Simulation summary

* Rh5Zn (Cmmm): hybrid DFT (HSE06) calculated bandgap energy 0.0 eV
* Na3Br2Cl (Cmcm): hybrid DFT (HSE06) calculated bandgap energy 5.6 eV
* Sn4PbGeSi2 (I-4, no. 82): GAM calculated bandgap energy 0.0 eV
* GaAl4N2As3 (R3m, no. 160), +1.5% isotropic strain within the (0001) plane: hybrid DFT (HSE06) calculated bandgap energy 0.0 eV
* alpha-tin(II) selenide, [010]–[100] shear strain: +2.25%: r2SCANh (remark: doubtful: the cell may not be fully relaxed) calculated bandgap energy 1.3 eV; vs measured: unstrained SnSe (orthorhombic, Pnma): band gap = 0.9 eV
* LaPdGa (Imm2, no. 44): r2SCAN+SOC calculated bandgap energy 0.0 eV
* CsNa2ScP2O8 (P-3m1): hybrid DFT (HSE06) calculated bandgap energy 6.1 eV
* BaAsF (Cmcm, no. 63), +2% equibiaxial strain in (001), other strain components zero: hybrid DFT (HSE06) calculated bandgap energy 0.0 eV